Calculated properties

We ran harmonic transition-state theory on RPBE//rev-vdW-DF2 on the reaction Rh(CH2CHCH2)(CO)2* → Rh(CH2CHCH)(CO)2* + H* on Rh(111) precovered with 7.9 O per nm² (1.01 nm² cell) (remark: the barrier may be too high, as the path starts above the reactants' lowest state; the layer rearranges into a higher form than its reference, and a lower one may exist; the search may have missed a lower arrangement of the layer; may be too fast, as any rise to the separated fragments isn't counted) and found that its log10(reaction probability per collision from the gas) at 300 °C, site blocking by the layer ignored is -20.4. When adsorbed HCOOH splitting into adsorbed HCO and OH on Mo(321) predosed with 2.4 (Cp) per nm² (surface cell area 1.67 nm²) is calculated with harmonic transition-state theory on optB88-vdW//rev-vdW-DF2 (remark: the same calculation in rev-vdW-DF2 missed its lab check on clean surfaces' barriers; the layer has a lower arrangement that the search missed; any barrier to entering the layer is left out), the log10(reaction probability per collision from the gas) at 300 °C, site blocking by the layer ignored is 0.0. We ran harmonic transition-state theory on r2SCAN+rVV10//rev-vdW-DF2 on the reaction Ir(CH2CHCH2)3* → Ir(CH2CHCH2)2(CH2CHCH)* + H* on Ir(111) precovered with 3.7 NH per nm² (1.61 nm² cell) (remark: the same calculation in rev-vdW-DF2 missed its lab check on clean surfaces' barriers; counts from the reactant's rearranged layer; the top may be too high, as its layer is in a higher form than the reactant's; the search may have missed a lower arrangement of the layer; the barrier may be far too high, as the top wasn't joined to the reactant; the barrier may be too low, as DFT didn't follow the whole path; any barrier to entering the layer is left out; no saddle, as the path falls straight to the products; may be too fast, as any rise to the separated fragments isn't counted) and found that its log10(reaction probability per collision from the gas) at 300 °C, site blocking by the layer ignored is -0.2. When the reaction Ru(dmbd)(CO)3* → Ru(CO)3* + dmbd* on Ru(10-15) precovered with 11.8 H per nm² (1.69 nm² cell, dmbd: 2,3-dimethylbutadiene) is calculated with harmonic transition-state theory on optB88-vdW//rev-vdW-DF2 (remark: the same calculation in rev-vdW-DF2 missed its lab check on clean surfaces' barriers; DFT didn't follow the whole path; may be too fast, as any rise to the separated fragments isn't counted), the log10(reaction probability per collision from the gas) at 300 °C, site blocking by the layer ignored is 0.0.